Computed values

When YNa₃Br₆ (P2₁/c) is calculated with r²SCAN, the enthalpy of formation is -1.9 eV atom⁻¹.
We ran r²SCAN on RhUB₄ (Pbam) and found that its atomic volume is 10 Å³ per atom.
We ran HSE06 on Ag₂S₃O₁₀ (C2) and found that its calculated smallest valence-to-conduction band separation at the same k-point is 5.09 eV.
We ran r2SCAN+rVV10 on ErAuSb (F-43m) and found that its energy released on N₂ uptake is 3.72 eV per molecule.